MnCeSi (space group P4/nmm); DFT (r2SCAN); mean atoms-in-molecules (AIM) basin volume for Ce 24.2 Å3; mean atoms-in-molecules (AIM) basin volume for Mn 14.0 Å3; mean atoms-in-molecules (AIM) basin volume for Si 24.8 Å3
Be2ZnSrF8 (space group C2/m); r²SCAN shifted to the HSE06 gap; lowest photon energy with direct absorption coefficient α_dir ≥ 1 μm⁻¹ 9.20 eV; calculated E_onset − Eg 0.70 eV; lowest photon energy with direct absorption coefficient α_dir ≥ 10 μm⁻¹ 10.22 eV; direct optical absorption coefficient α at λ = 589 nm 0.00 per μm; ideal solar cell efficiency for a 0.5 μm thick absorber with direct absorption only 0.0 %
FeLaSi2 (space group Pnma); DFT (r2SCAN); mean net atomic charge of La from Bader analysis 1.43 e; mean net atomic charge of Fe from Bader analysis 0.02 e; mean net atomic charge of Si from Bader analysis -0.72 e
AlSr3N3 (space group P63/m); DFT (r2SCAN); shear modulus G 37.5 GPa; Young modulus 93.9 GPa; Poisson ratio (ν) 0.25; volumetric mass density 4.10 g/cm³; incompressibility K 61.5 GPa; universal elastic anisotropy index 0.09